Simulation summary

Within GGA-PBEsol, tantalum trialuminide in I4/mmm (D022 structure, in tension along [001], other stresses relaxed) (remark: the same calculation in r2SCAN missed its lab check; in r2SCAN an instability sets in before the peak) is found to have an ideal tensile strength σ_ideal at the first Cauchy stress maximum of 31.6 GPa.
gaseous Nb(SiH2CH3)(CH3)2Cl2 was studied in ωB97X-D3(BJ), where its molecular dipole moment equals 0.25 D.
Within r2SCAN+rVV10, the (112̄0)-oriented 180° domain wall in AlN with the wurtzite structure ((11-20) armchair IDB, εxx = εyy = +5% with z ∥ c) (remark: this method missed its lab check) is found to have an excess thickness due to the domain wall of 4 pm.
rutile TiO₂ with 1 Ti replaced by Ca and 2 interstitial hydrogen in a supercell of 8 formula units (lowest-energy config. found, zero-stress cell, s.g. Cm, ideal-rutile axes a ≤ b, monodomain, const. strain, 0 K) was studied in r2SCAN+rVV10 with PBEsol's Born charges and ε∞ (remark: this method missed its lab check; undoped rutile TiO2 comes out much too soft), where its dielectric constant along b between fields of ±1 MV/cm equals 71.2, its induced polarisation along the b axis at 1 MV/cm, in the stiffer sense equals 5.86 μC/cm2, its ESD at 1 MV/cm along b (stiffer bias polarity) equals 2.86 J/cm³, its ΔPb from 0 to 1 MV/cm (E ∥ b, softer sense) equals 6.57 μC/cm2 and its b-axis energy storage density (ESD) at 1 MV/cm in the softer sense equals 3.33 J/cm³.
gaseous SeF3 (name: selenium trifluoride) was studied in ωB97M-V//ωB97X-D3(BJ), where its electron affinity (adiabatic) equals 3.19 eV.
Within r2SCAN on r2SCAN+rVV10 geometries, an unsupported 6-cation-layer slab model of the (112̄0) surface of α-Al₂O₃ (corundum, R3̄c) (orientation given for a 4.8 × 4.8 × 13.0 Å bulk cell, each surface carrying 2 adsorbed H₂O per 36 Å²) (remark: not checked against measurements; sensitive to the arrangement of H) is found to have a magnitude of the vacuum-level offset between the two faces of 0.00 eV.
A Si atom (bonded to 4 Si at 2.36 Å; 8.6 Å into the Si from the interface) in a stack of nitrided SiO2 on Si(110) was studied in HSE06 ΔSCF (remark: atoms' shifts narrowly missed their lab check; one small model of the interface; the frozen core made Si's shifts 12% too large in test molecules), where its Si 2p core-electron binding energy shift (ΔCEBE), with the average inside the silicon set to zero equals 0.01 eV.
gaseous Rh(O2CH)3⁻ (doublet, anion of: tris(formato)rhodium) was studied in ωB97X-D3(BJ), where its charge on the Rh atom from Hirshfeld population analysis (HPA) equals 0.49 e, its least positive Hirshfeld charge on one formato ligand equals -0.52 e, its most positive Hirshfeld charge on one formato ligand equals -0.44 e, its Hirshfeld atomic spin population of rhodium equals 0.91, its lowest Hirshfeld spin population on one formato ligand equals 0.01 and its highest Hirshfeld spin population on one formato ligand equals 0.04.
(2,4-dimethylpentadienyl)(ethylcyclopentadienyl)ruthenium adsorbed on a full inhibitor layer of trimethoxy(propyl)silane (bound by Si(nPr)(OMe)3 + H* → SiC5H13O2* + CH4O; 2.8 per nm²), less one molecule per cell, on amorphous SiO₂ with 4.1 OH per 100 Å² of surface (1.45 nm² supercell) was studied in r2SCAN+rVV10 (remark: one patch of a glass that a learned potential made; the slab has a lower form), where its shortest H–O distance between the molecule and the surface (H in the molecule, O in the surface) equals 2.37 angstrom, its elevation of the precursor's Ru above the highest non-hydrogen atom of the undisturbed layer equals 0.1 angstrom and its net QTAIM (Bader) charge of the adsorbed species equals 0.02 e.
the Ru(101̄0) slab with a single Mg-for-Ru substitution at 4.6 Å depth was studied in rev-vdW-DF2, where its Mg height above the topmost atoms of the clean surface equals -4.59 angstrom, its distance of Mg from the ideal lattice position equals 0.00 angstrom, its Mg–Ru NN distance equals 2.69 angstrom, its QTAIM charge of Mg equals 1.50 e and its maximal displacement magnitude among host atoms equals 0.05 angstrom.
Within rev-vdW-DF2, the band of the bend of H bonded to two Si (the lower in wavenumber of 2 such; one mode per cell) at the reacting site after the step H* + H* → H2(g) (with both atoms from the first of two neighbouring top atoms that aren't dimerised (SiH-H and SiH-H); each site atom also has an outer H) on H-terminated Si(001)-(2×1) (cell area 2.4 nm²) (remark: not checked against measurements; the product may have lower forms) is found to have an out-of-plane IR intensity per cell of 0.0 km/mol.
CH₂CH* + O* -> C₂H₂* + OH* on Ir (111) was studied in RPBE//rev-vdW-DF2 (remark: not checked against measurements), where its reaction energy with each species adsorbed separately equals -0.09 eV.
Within PBEsol (partly with r2SCAN force constants) + T-matrix and Boltzmann transport, a P substitutional on Hf in baddeleyite-type hafnium oxide (BTE-RTA, T = 300 K, off-centre P with q = +1, n_def = 1 × 10^20 cm^-3, phonon–electron scattering omitted) (remark: the same calculation in r2SCAN missed its lab check on dopants that give free carriers; the defect's scattering is probably a little low; the host's anharmonic force constants fit less well than usual) is found to have an upper cutoff frequency for 50% of the cumulative phonon thermal conductivity of 2.0 THz and a phonon mean free path at 50% cumulative thermal conductivity of 27 nm.
a pair of neutral B and N atoms in vacuum (lowest electronic state found, relative to the separated-atom limit) was studied in scalar-relativistic PBE0 (remark: not checked against measurements), where its interatomic potential energy U(r) at r = 0.6 Å equals 66.15 eV, its interatomic potential energy U(r) at r = 0.7 Å equals 35.14 eV, its interatomic potential energy U(r) at r = 0.8 Å equals 16.43 eV, its interatomic potential energy U(r) at r = 0.9 Å equals 5.705 eV, its interatomic potential energy U(r) at r = 1 Å equals -0.174 eV and its interatomic potential energy U(r) at r = 1.1 Å equals -3.054 eV.
rhodium silicide in Pnma (off-stoichiometric, +0.2 at.% Rh) was studied in r2SCAN + transition-state theory with r2SCAN vibrations (remark: this method missed its lab check on diffusion in compounds; a lower path may exist), where its Ea(Df.u., ∥ b, 300 °C) for net transport of whole formula units, non-tracer equals 1.43 eV, its lg(D∥b/(cm²/s)) for net, non-tracer transport of complete formula units, T = 100 °C equals -23.7, its lg(D∥b/(cm²/s)) for net, non-tracer transport of complete formula units, T = 300 °C equals -17.0, its lg(D∥b/(cm²/s)) for net, non-tracer transport of complete formula units, T = 400 °C equals -15.1, its D0 for net transport of whole formula units (not tracer), ∥ b equals 4e-05 cm²/s and its pressure-derived activation volume Va of the formula-unit mass-transport diffusivity (non-tracer), along [010] equals 0.70 atomic volumes.
Si at the coincidence interface of Mo(110) with β-Si3N4(0001) (one solute atom per 1.05 nm², matched at 15:2 surface cells, rotated by 19.5°, Si3N4 strained by 3.6% and 1.5%) was studied in r2SCAN meta-GGA (remark: this method missed its lab check; an idealized interface, with no sites tried inside the Si3N4; the fracture surfaces are metastable; includes a transfer of charge that parted faces wouldn't have), where its change in ideal work of separation per segregant atom, Rice-Wang thermodynamic model, segregant on the Si₃N₄ fracture surface (negative if embrittling) equals 0.17 eV and its solute-induced change in the work of separation per unit area, with the solute left on the Si₃N₄ fracture surface equals 0.03 J/m^2.
Within r2SCAN meta-GGA, wurtzite-type GaN with boron substituted on 2.08% of the cation sites (stress-free, single Ga₄₇BN₄₈ special quasirandom structure, collective polarization reversal through the hexagonal-BN-like intermediate) (remark: the same calculation in r2SCAN+rVV10 missed its lab check; real films switch at far lower fields) is found to have an intrinsic coercive field from max. dE/dP along the path, forward switching of 37.7 MV/cm and an intrinsic Ec from the steepest slope of the path (backward) of 37.7 MV/cm.
a free-standing (101) film of 10 cation layers cut from rutile (P42/mnm) SnO2 (bare) was studied in PBEsol on r2SCAN+rVV10 geometries (remark: not checked against measurements), where its surface energy per unit area (mean of both faces) equals 1.55 J/m^2, its formation energy from the bulk rutile polymorph (P42/mnm) equals 263.8 meV per cation and its magnitude of the vacuum-level offset between the two faces equals 0.00 eV.
Ga on Zn's site next to a vacancy of Zn in wurtzite ZnO in P63mc (charge +1, spin 1, about Cs symmetry, nucleus: O with 3 Zn at 1.89 to 1.91 Å, 3.49 Å from the atom with the most spin) was studied in HSE06 hybrid DFT, where its ¹⁷O HFC principal value Aii (lowest in magnitude) equals -0.39 MHz, its ¹⁷O principal hyperfine coupling constant (middle by magnitude) equals -1.19 MHz, its largest-magnitude principal value of the ¹⁷O hyperfine tensor equals -10.2 MHz and its core-polarization contribution to the ¹⁷O isotropic hyperfine coupling constant equals 2.94 MHz.
Within r2SCAN meta-GGA, (011̄2) cleavage of silicon carbide in P6₃mc (4H phase, two C-terminated surfaces formed by splitting a single atomic layer between them) (remark: this cut was chosen for its relaxed work, and a flat one may break fewer bonds; on a k-mesh that may miss the band edges) is found to have a calculated band-gap energy at an unrelaxed cleavage opening of 1.05 Å of 0.00 eV, a calculated band-gap energy at an unrelaxed cleavage opening of 1.4 Å of 0.00 eV, a calculated band-gap energy at an unrelaxed cleavage opening of 1.9 Å of 0.29 eV, a calculated band-gap energy at an unrelaxed cleavage opening of 2.6 Å of 0.23 eV and a calculated band-gap energy at an unrelaxed cleavage opening of 3.6 Å of 0.16 eV.
Within scalar-relativistic LDA, a pair of neutral Cl and Sb atoms in vacuum (lowest electronic state found, relative to the separated-atom limit) (remark: not checked against measurements) is found to have an interatomic potential energy U(r) at r = 0.6 Å of 923.8 eV, an interatomic potential energy U(r) at r = 0.7 Å of 549.1 eV, an interatomic potential energy U(r) at r = 0.8 Å of 335.8 eV, an interatomic potential energy U(r) at r = 0.9 Å of 214.8 eV, an interatomic potential energy U(r) at r = 1 Å of 142.2 eV and an interatomic potential energy U(r) at r = 1.1 Å of 95.67 eV.
Within LAK on r2SCAN geometries, an In atom (bonded to 6 O; 2.85 Å from the defect) at interstitial H (charge -1; as H on metal; nearest metals In at 1.8 Å, In at 2.1 Å, In at 2.8 Å, In at 2.8 Å and In at 2.8 Å) in amorphous In-Ga-Zn oxide (In:Ga:Zn = 10:1:1) (remark: such values missed their lab check, which had only other elements; a learned potential made the glass; usually not the lowest form at this charge) is found to have a quadrupole coupling constant C_Q of ¹¹⁵In of -172 MHz.
the gas-phase reaction Hf(NHtBu)(OMe)3 → Hf(OMe)3 + NHtBu was studied in a collision-limit estimate on PBE0-D3(BJ) (remark: not checked against measurements), where its upper-bound log10 k(p→∞) at 200 °C, with k in s⁻¹ equals -21.8, its upper-bound log10 k(p→∞) at 300 °C, with k in s⁻¹ equals -14.1 and its upper-bound log10 k(p→∞) at 400 °C, with k in s⁻¹ equals -8.8.
gaseous PH(OH)⁺ (singlet, cation of: hydrido(hydroxo)phosphorus) was studied in ωB97X-D3(BJ), where its charge on the P atom from Hirshfeld population analysis (HPA) equals 0.74 e, its q_Hirshfeld(terminal H on central P) equals 0.08 e and its Hirshfeld charge on the OH ligand equals 0.18 e.
tetragonal (P42/nmc) HfO2 with Y on 6.25% of the cation sites, compensating vacancies on 1.56% of the O sites and uncompensated vacancies on 1.56% of the O sites (stress-free, one quasi-random Hf30Y2O62 cell) was studied in r2SCAN+rVV10 (remark: the tetragonal cell is distorted, and is tetragonal only on average; the atoms moved further after the cell was relaxed, which leaves some stress), where its volume/cation equals 33.11 Å^3.
A surface Co atom (bonded to 7 Si, and to Al of the adsorbate; 0.6 Å below the adsorbate-free surface's top heavy atom; one of 2 alike) beside reacted AlHMe2 (split into CH3Al (on Co and Si), H (on Co and Si) and CH3 (on Si)) on clean CoSi₂(111) surface with Si–Co–Si trilayer termination (θ = 0.91 nm⁻²) was studied in PBEsol ΔSCF on r2SCAN+rVV10 geometries (remark: its lab check passed, but had no case like this; other products may be lower), where its Co 2p3/2 BE shift from the substrate signal equals -0.26 eV.
Within scalar-relativistic CCSD(T), an isolated pair of neutral Fe and As atoms (lowest electronic state found, classical scattering by the repulsive part of the potential, by centre-of-mass energy) (remark: not checked against measurements; less sure, as one determinant describes the pair poorly) is found to have a momentum-transfer cross section at 100 eV of 3.67 Å², a momentum-transfer cross section at 300 eV of 2.30 Å² and a momentum-transfer cross section at 1000 eV of 1.21 Å².
the gas-phase DEA reaction ZrOBr₂ + e⁻ → ZrOBr + Br⁻ was studied in CCSD(T)//ωB97X-D3(BJ) (remark: not checked against measurements), where its minimum energy thermochemically required for the reaction at 0 K equals 1.16 eV.
Within PBE0-D3(BJ)//ωB97X-D3(BJ), the gas-phase dissociative electron attachment e⁻ + Cu(hfac)(vtms) → Cu(hfac)⁻ + SiMe3(vinyl) (hfac: hexafluoroacetylacetonato, vtms: vinyltrimethylsilane) (remark: not checked against measurements) is found to have a minimum energy thermochemically required for the reaction at 0 K of 0.34 eV.
A Ga substitutional on In in bixbyite indium oxide (In site with S₆ symmetry, charge state +2, free-carrier scattering neglected, defect concentration 1 × 10²⁰ cm⁻³) was studied in HSE06 (partly with r2SCAN force constants) + T-matrix and Boltzmann transport (remark: the same calculation in r2SCAN missed its lab check on dopants that give free carriers; the defect's scattering is probably a little low; rough, as an atom is too loosely held to be harmonic), where its κL (300 K, boundary MFP 20 nm) equals 3.07 W m⁻¹ K⁻¹, its κL (300 K, boundary MFP 100 nm) equals 4.52 W m⁻¹ K⁻¹ and its κL (300 K, boundary MFP 1000 nm) equals 7.15 W m⁻¹ K⁻¹.
Within HSE06 hybrid DFT, a defect pair of an O interstitial and a P substitutional on Ge in zinc-blende Si₀.₅Ge₀.₅ (chemically ordered alloy, most stable configuration at every charge state) (remark: not checked against measurements) is found to have a P_min (q = +1, EF at VBM), lowest principal value of the elastic dipole tensor Pij (P > 0 for expansion) of -0.6 eV, a second-largest principal value of the elastic dipole tensor Pij at q = +1 with the Fermi level at the valence band edge (positive sign for expansion) of -0.5 eV and a largest elastic dipole eigenvalue at charge +1, Fermi energy at the valence-band maximum (positive if the lattice expands) of 12.4 eV.
An O atom (of a hydroxyl; neighbours Zn at 2.04 Å (which has 4 O), In at 2.13 Å (5 O), Zn at 2.36 Å (5 O); H at 0.971 Å; 0.97 Å from the defect) at interstitial H (charge +1; as a hydroxyl; nearest metals Zn at 2.4 Å, Zn at 2.5 Å, In at 2.6 Å, Zn at 2.7 Å and Zn at 3.0 Å) in a-In–Ga–Zn–O with cation ratio In:Ga:Zn = 1:3:2 was studied in r2SCAN meta-GGA (remark: not checked against measurements; a learned potential made the glass; without the cell's charged background, about 0.2 eV higher per unit of positive charge; with the core hole its sign may differ), where its O 1s BE shift (initial state only) vs. mean O BE of the defect-free film equals 0.81 eV and its O 1s BE shift (initial state only, same atom, defective minus pristine) equals 1.07 eV.